Computed values

Calculations on YV2Ga2 (No. 139) with SevenNet-0 (machine-learned potential) yield a C11 of 85.45 GPa, a C12 of 86.81 GPa, a C13 of 84.29 GPa, a C33 of 179.7 GPa and a C44 of 30.61 GPa.
Calculations on Sc2RhZn (Fm-3m) with LAK yield an electronic DOS in a window of about ±0.2 eV centered on the Fermi energy of 0.529 states/eV per atom and an average electron speed at the Fermi level of 5.943 10⁵ m/s.
Calculations on infinite-layer SrCuO2 (P4/mmm) with r2SCAN yield a cell volume per atom of 13.2 Å³/atom.
Calculations on LuAuSSe (No. 166) with HSE06 yield a calculated VBM–CBM gap of 1.64 eV.